Formula, Symmetry, Case, Method, Surface energy γ [J/m^2]
SrEr2Se4, P2/m, (111) surface, r2SCAN+rVV10, 0.54
La2Zn3Ga5, P-4m2, (112) facet, r2SCAN, 1.04